Simulation summary

Crystal  System  Functional  Remark  Polarization reversal barrier [meV per formula unit]  Energy difference between the reversed and initial states at fixed dopant positions [meV per formula unit]  Half of the polarisation reversal 2P_s along the c-axis [μC/cm2]
polar o-HfO$_2$ with 6.25% of the cations replaced by Gd and 1.56% of the O sites left vacant as compensation  (001) film at 0% biaxial strain, one quasi-random Hf30Gd2O63 cell, uniform polarization reversal with the polar and spacer layers swapping roles  r2SCAN+rVV10  not checked against measurements  54.5  19.3  49.5